Calculated properties

* A-type lanthanum(III) oxide, nearest-neighbor $\mathrm{Hf_{La}}$–$\mathrm{Y_{La}}$ pair, charge 0, spin 1/2, about C1 symmetry, nucleus: La with 7 O at 2.34 to 2.75 Å, 3.85 Å from the atom with the most spin: HSE (remark: the isotropic part lacks core polarization) smallest-magnitude principal value of the ¹³⁹La hyperfine tensor 19.8 MHz, ¹³⁹La A-tensor principal component (intermediate in magnitude) 21.0 MHz, largest-magnitude principal value of the HFC tensor A(¹³⁹La) 21.1 MHz
* HfZrO4 (Pc), F on O's site next to La on Zr's site, polar orthorhombic phase, Hf and Zr in alternate (001) planes, charge -1, spin 1/2, on the O site with 1 Hf and 2 Zr at a mean 2.11 Å, about C1 symmetry, nucleus: La with 7 O at 2.21 to 2.91 Å and 1 F at 2.45 Å, part of the defect, 4.02 Å from the atom with the most spin: HSE (remark: hardly checked against measurements for such a metal; this charge is never the stable one; the isotropic part lacks core polarization) smallest-magnitude principal value of the ¹³⁹La hyperfine tensor -0.74 MHz, ¹³⁹La A-tensor principal component (intermediate in magnitude) -1.14 MHz, largest-magnitude principal value of the HFC tensor A(¹³⁹La) -1.30 MHz
* zircon-type hafnium orthosilicate, nearest-neighbor $\mathrm{La_{Hf}}$–$\mathrm{La_{Hf}}$ pair, charge 0, spin 1, about C1 symmetry, nucleus: La with 8 O at 2.26 to 2.48 Å, part of the defect, 4.83 Å from the atom with the most spin: HSE (remark: the defect's images may have set the spin's place; the isotropic part lacks core polarization) smallest-magnitude principal value of the ¹³⁹La hyperfine tensor -14.8 MHz, ¹³⁹La A-tensor principal component (intermediate in magnitude) -29.0 MHz, largest-magnitude principal value of the HFC tensor A(¹³⁹La) 37.2 MHz